| Compound | Space group | System | Functional | Remark | Result |
|---|---|---|---|---|---|
| CuSiO3 | No. 11 | point defect Hf_{Cu}, 1 in 6 | optPBE-vdW | not the ground state | total spin magnetic moment of the cell 3 μB; maximum atom-resolved spin moment 0.515 μB |
| Ir5Al6(001) surface | No. 71 | 19.0 Å film | HSE06 | - | calculated band gap E_g 0.0 eV |
| Ba4Mg5La(110) surface | No. 123 | 11.8 Å film | HSE06 | doubtful | average DOS within approximately ±0.2 eV of the Fermi level 0.974 states/eV per atom |
| U3As4 | No. 220 | point defect Hf_{U}, 1 in 12 | PET-OMat-S (machine-learned potential) | - | ΔE_sub -0.1 eV |
| NiPS | No. 29 | - | r²SCAN | - | lattice constant a 5.524 Å; unit-cell parameter b 5.565 Å; lattice constant c 5.502 Å; density ρ 4.780 g/cm3; average nearest-neighbor distance 2.190 Å; shortest interatomic distance 2.145 Å |
| Sr2Pd4CuGe3 | No. 21 | point defect Fe_{Pd} (site 2 of 3), 1 in 12 | r²SCAN | - | ΔE_sub 1.1 eV |
| Ag6InSb | P-6m2 | - | SOGGA | - | average DOS within approximately ±0.4 eV of the Fermi level 0.287 states/eV per atom |
| TaVSe5 | No. 31 | - | HSE06+D3 | - | density ρ 4.741 g/cm3; average nearest-neighbor distance 2.297 Å; lattice constant a 4.597 Å; lattice constant c 14.81 Å; V–neighbour distance averaged over the 5 closest atoms 2.390 Å; Ta–neighbour distance averaged over the 5 closest atoms 2.494 Å |
| Ag4CuNi4 | No. 12 | - | PBEsol | - | magnetic moment per atom 0.2 μB per atom |
| Ga2AlP3 | C2 | (100) surface, 11.6 Å film | r²SCAN | - | ionization potential 5.7 eV |
| TiMo3Ga2C2 | No. 156 | neutral point defect Ga_{Mo} (site 3 of 3), 32-atom cell | PBEsol | - | average DOS within approximately ±0.4 eV of the Fermi level 0.485 states/eV per atom |
| Pb2Cd2S3Te | P1 | - | OFR2 | - | calculated largest gap near E_F 0.745 eV; calculated HOMO-LUMO gap 0.745 eV |
| MgRuO4(001) surface | No. 13 | 7.6 Å film | PBEsol | - | average DOS within approximately ±0.2 eV of the Fermi level 0.594 states/eV per atom |
| Ti3Ni3Ge2Si | No. 189 | neutral point defect Si_{Ni}, 27-atom cell, from the pure elements | PBEsol | - | formation energy E_f 0.9 eV |
| Mg2TeCl2 | C2/m | - | LDA | - | V/N 23 Å^3/atom |
| Pt4SSe5Te2 | P1 | neutral S-on-Pt antisite (site 4 of 4), 24-atom cell, from the pure elements | HSE06 | doubtful: it includes the strain energy of another functional's geometry | formation energy E_f 3.2 eV |
| AuSbTe2 | Cmmm | - | SG4 | - | average DOS within approximately ±0.4 eV of the Fermi level 0.486 states/eV per atom |
| HgSnAs2 | No. 122 | neutral point defect He_{i}, 32-atom cell, from the pure elements | r²SCAN+rVV10 | doubtful: it includes the strain energy of another functional's geometry | formation energy E_f 0.5 eV |
| ZnO | No. 156 | point defect Cu_{Zn}, 1 in 18 | PBEsol | - | total spin magnetic moment of the cell 1 μB; maximum atom-resolved spin moment 0.552 μB |
| NaCaClBr2 | No. 63 | point defect I_{Br}, 1 in 12 | WC | - | calculated largest gap near E_F 3.863 eV; calculated HOMO-LUMO gap 3.863 eV |
| Zn6S3Se2Te | Cm | P substituting for S (site 2 of 3), 1 in 9 | HSE06 | - | calculated largest gap near E_F 2.169 eV; calculated HOMO-LUMO gap 0.000 eV |
| SrMg4(110) surface | No. 87 | 5.1 Å film | HSE06 | - | workfunction 3.6 eV |
| AlBP2 | No. 31 | neutral point defect Al_{i}, 32-atom cell | r²SCAN | - | displacement d_max of the most displaced host atom 3.240 Å |
| SnGe2Si4 | No. 1 | - | r²SCAN | - | average DOS within approximately ±0.4 eV of the Fermi level 0.082 states/eV per atom |
| ZrTi3Nb3 | P21/m | - | vdW-DF-cx | - | average DOS within approximately ±0.4 eV of the Fermi level 1.465 states/eV per atom |
| Mg2Mn2Te3Se | No. 42 | - | HSE06 | not the ground state; doubtful: it includes the strain energy of another functional's geometry | formation energy referenced to the P-4m2 phases of MgMnTe2 and MgMnSe2 8.164 meV per atom |
| Y2Pt4InGe3 | No. 21 | point defect Sn_{Ge} (8-fold site), 1 in 9 | BEEF-vdW | doubtful: it includes the strain energy of another functional's geometry | ΔE_sub -0.1 eV |
| ε-InSe | No. 187 | point defect B_{Se} (site 2 of 2), 1 in 16 | MACE-MPA-0+D3(BJ) (machine-learned potential) | - | ΔE_sub 4.3 eV |
| AgIn4Bi | Pm | Pb substituting for In (site 3 of 4), 25% Pb | PBEsol | - | average DOS within approximately ±0.4 eV of the Fermi level 0.440 states/eV per atom |
| Fr2PdSe2 | No. 71 | - | HISS | - | calculated largest gap near E_F 2.150 eV; calculated HOMO-LUMO gap 2.150 eV |
| La2Ni2Ga | No. 127 | - | PBEsol | - | lowest zone-center optical phonon frequency (negative if imaginary) 40.54 cm-1 |
| Ca5ZnIn4 | No. 123 | - | PET-OMat-S (machine-learned potential) | doubtful: it relaxed to a cell whose proportions differ from the given one's by over 8% | V/N 28 Å^3/atom |